Computed values

formula & space group & system & theory & remark & result \\
\hline
reaction Rh(cod)(Cp)* → Rh(cod)* + (Cp)* on Rh(111) & - & cod: 1,5-cyclooctadiene & harmonic transition-state theory on RPBE//rev-vdW-DF2 & the path may rise further; only an estimate, as no saddle converged & log10 of the backward rate constant in s⁻¹ (300 °C, per site at unit coverages) -5.1; log10 of the reaction probability per collision from the gas (300 °C) -12.1 \\
hydroxylated alpha-Al2O3 (0001) surface with 15.3 bridging OH groups per square nanometre & - & reaction O-H* + Ta(NMe2)5 → O-Ta(NMe2)4* + HNMe2 (first ligand exchange), surface cell area 1.37 nm² & r2SCAN+rVV10 & - & H-N distance at the transition state (a bond that the reaction forms) 1.29 Å; Ta-O distance at the transition state (a bond that the reaction forms) 2.30 Å; O-H distance at the transition state (a bond that the reaction breaks) 1.22 Å; Ta-N distance at the transition state (a bond that the reaction breaks) 2.30 Å; lower bound on the transition state's imaginary frequency 721 cm-1 \\
near-interface oxygen vacancy in a-Al2O3/a-In3GaZn2O8 & - & 1.4 Å into the amorphous Al2O3 from interface 2, total charge 0, reaction: the O vacancy + H2 → 2 H on its cations & r²SCAN & one path at one site in one model; not checked against measurements & energy of the transition state relative to the neutral site alone and H2 in the gas 1.43 eV; energy of the final state relative to the neutral site alone and H2 in the gas -0.86 eV \\
GaCl3 adsorbed on hydroxylated monoclinic ZrO2(-111), with 4.5 bridging OH per nm² & - & coverage 0.75 per nm², intact & r2SCAN+rVV10 & a bond of the surface opens & net Bader charge on the adsorbate -0.14 e; vacuum level shift on adsorption 1.05 eV \\
α-cristobalite SiO2(101) surface with 4.9 NH2/nm² & - & band of the N-H stretch of NH bonded to Hf and Si (one mode per cell) at the reacting site after the step N-H* + HfCl4 → N-HfCl3* + HCl, 1.6 nm² supercell & rev-vdW-DF2 & such values missed their lab check in r2SCAN+rVV10; one of several forms of this termination; the product may have lower forms & harmonic wavenumber 3298 cm-1 \\
Ni & Fm-3m & He hopping between interstitial positions, ferromagnetic state & RPBE & not checked against measurements & migration barrier for diffusion in three dimensions (without zero-point energy) 0.12 eV; migration barrier for diffusion in three dimensions (with zero-point energy) 0.10 eV \\
amorphous HfO2 with 6.7 OH per nm² & - & reaction O-H* + Ru(cymene)(chd) → O-Ru(cymene)(chd·H)* (Ru(cymene)(chd) = (1,3-cyclohexadiene)(p-cymene)ruthenium), 1.19 nm² cell & rev-vdW-DF2//r2SCAN+rVV10 & r2SCAN+rVV10 missed its lab check on barriers; a lower path may exist; one patch of a glass that a learned potential made & activation barrier (from the adsorbed state) 1.08 eV; transition-state energy (relative to the separated reactants) -0.08 eV \\
gaseous FeI2(CO)4 & - & name: tetracarbonyldiiodoiron & PBE0-D3(BJ)//ωB97X-D3(BJ) & not checked against measurements & vertical ionization energy 8.36 eV; adiabatic ionization energy (the cation is rearranged) 8.09 eV; adiabatic electron affinity 2.58 eV \\
hydrogen interstitial (H_i) in a-InGaZnO4 quenched at a rate of 270 K/ps & - & averaged across sites & r²SCAN & a learned potential made the glass; not checked against measurements; the RPA puts such levels lower in energy & transition level below conduction band (+1/-1, counting only the hydride at -1) -0.95 eV \\
gaseous Bi(SiH3)3⁺ & - & doublet, cation of: tris(silyl)bismuth & ωB97X-D3(BJ) & - & zero-point energy 2.053 eV \\
Al-terminated θ-CuAl2(001) roughened by 0.5 monolayer of its own atoms on random lattice sites & - & mean of 2 samples, 144 Å² surface cell & r²SCAN & not checked against measurements & fraction of reflected electrons that keep their in-plane wavevector 0.52; fraction of electrons reflected into another band 0.40 \\
decomposition of adsorbed cyclo[CH(SiCl3)CHCHCHCH] to surface-bound cyclopentadienyl and SiCl3 on the silicon-terminated (10-11) face of hexagonal MoSi2 & - & - & rev-vdW-DF2 & - & Si-C distance in the transition state (breaking bond) 2.80 Å; magnitude of the transition state's imaginary frequency (rigid slab) 110 cm-1; net Bader charge on the adsorbate in the transition state -1.34 e; zero-point correction to the forward barrier -0.07 eV \\
Mn at the Σ11 STGB (boundary plane (332), tilt axis [1-10]) in fcc Cu & - & sitting substitutionally on Cu positions, solute excess counted as 3.34 solute atoms per nm² & PBEsol + Landauer transport & the same calculation in r2SCAN missed its lab check on pure metals' clean boundaries; the functionals differ widely on the added resistance; what a magnetic solute adds depends strongly on the functional; may not be converged & specific resistance added to the clean boundary's 0.095 fΩ m²; specific resistance 0.276 fΩ m²; mean electron reflection probability 23.7 %; Landauer conductance per area 0.8569 ×10¹⁵ S/m² \\
isolated system of one neutral strontium atom and one neutral tin atom & - & b = 0 trajectory on the lowest electronic state found, as a function of relative translational energy & scalar-relativistic CCSD(T) & not checked against measurements & distance of closest approach (at 1 eV) 2.438 Å; distance of closest approach (at 3 eV) 2.228 Å; distance of closest approach (at 10 eV) 1.868 Å; distance of closest approach (at 30 eV) 1.551 Å; distance of closest approach (at 100 eV) 1.217 Å; distance of closest approach (at 300 eV) 0.941 Å \\
non-crystalline In–Ga–Zn oxide with [In]:[Ga]:[Zn] = 4:2:3 & - & 14 O atoms (those within 4 Å of the defect) at an O vacancy holding two H (charge 0; as two H on metals; the missing O was bonded to 2 In and 2 Ga; nearest metals Ga at 1.7 Å, Ga at 2.2 Å, In at 2.4 Å, In at 2.4 Å and Zn at 3.6 Å) & r²SCAN & not checked against measurements; a learned potential made the glass & mean initial-state O 1s binding-energy shift (relative to the same atoms without the defect) 0.07 eV \\
B in place of one Si atom 3.1 Å below the Si-terminated C54-TiSi2(111) surface & - & axes a < b < c, B relaxes off the site & RPBE on rescaled rev-vdW-DF2 geometries & the same calculation in rev-vdW-DF2 missed its lab check on pure metals; the clean surface is partly reconstructed & substitution energy (B taken from gaseous BH3 minus 3/2 H2, Si returned to solid Si) 0.63 eV; segregation energy (from the like site 4.4 Å deep, negative if this site is favored) 0.07 eV \\
NiSi & Pnma & randomly distributed substitutional Pt on Ni sites, defect-to-lattice-site ratio 6.2:100, corresponding to 12% of the nickel positions & PBEsol & - & root-mean-square displacement of the atoms from their lattice sites 0.07 Å; largest principal strain against the perfect crystal at equal volume (in any cell, uncertain by up to 2 points) 0.8 % \\
dissociation of adsorbed Al(CH3)Cl2 into adsorbed Al(CH3)Cl and Cl on Mo(111) & - & - & harmonic transition-state theory on RPBE//rev-vdW-DF2 & - & log10 of the forward rate constant in s⁻¹ (200 °C) 8.6; log10 of the forward rate constant in s⁻¹ (300 °C) 9.3; log10 of the forward rate constant in s⁻¹ (400 °C) 9.7; log10 of the backward rate constant in s⁻¹ (300 °C, per site at unit coverages) 8.0; log10 of the reaction probability per collision from the gas (300 °C) 0.0 \\
reactant complex of the gas-phase reaction Hf(CH3O)3Cp + B(OH)(OSiH3)2 → Hf(OB(OSiH3)2)(CH3O)2Cp + CH3OH & - & singlet; second reactant: a molecular model of boron's hydroxyl; surface modeled: silica & PW6B95-D3(BJ)//ωB97X-D3(BJ) & not checked against measurements & enthalpy at 298 K relative to the separated reactants -74.9 kJ/mol \\
amorphous ternary oxide containing gallium and zinc in a mole ratio of 1 to 5 & - & Zn atom (with a share of the trapped electrons; neighbours O at 1.95 and 2.11 Å; H at 2.01 Å; nearest metal Ga at 2.39 Å; 1.44 Å from the defect) at an O vacancy holding one H (charge -1; as H on metal; the missing O was bonded to 1 Ga and 3 Zn; nearest metals Zn at 1.4 Å, Zn at 1.9 Å, Zn at 2.0 Å, Ga at 2.3 Å and Zn at 3.3 Å) & r²SCAN & a learned potential made the glass; it may ionize in a larger cell; metals trap two of the electrons, and in HSE06 such forms are almost never as stable as charge +1 & gain of s electrons in the atom's sphere (relative to the same atom without the defect) 0.14 \\
the gas-phase dissociation WF5(NH2)⁻ → WF5⁻ + NH2 & - & - & ωB97M-V//ωB97X-D3(BJ) & not checked against measurements & dissociation energy at 0 K 3.66 eV \\
La2InGe2 & P4/mbm & r2SCAN-relaxed structure & HSE06 & - & product ρλ of resistivity and mean free path (constant mean free path, along a) 32.6 ×10⁻¹⁶ Ω m²; product ρλ of resistivity and mean free path (constant mean free path, along c) 15.0 ×10⁻¹⁶ Ω m²; product ρλ of resistivity and mean free path (constant mean free path, from the conductivity's mean over directions) 23.4 ×10⁻¹⁶ Ω m² \\
the gas-phase dissociative ionization e⁻ + TeHCl → TeH⁺ + Cl + 2 e⁻ & - & - & ωB97M-V//ωB97X-D3(BJ) & not checked against measurements & thermochemical threshold energy at 0 K 11.53 eV \\
pristine SrO-terminated (001) facet of SrTiO3 in its tetragonal phase & - & etch step SF4(g) → F (on 2 Sr) + F (on 3 Sr and 1 Ti) + SF2 (on 2 O and 2 Sr) (SF4 breaking its S-F bond), surface unit cell of 1.21 nm² & r2SCAN+rVV10 & - & zero-point correction to the reaction energy (from the separated reactants to the product) -0.01 eV \\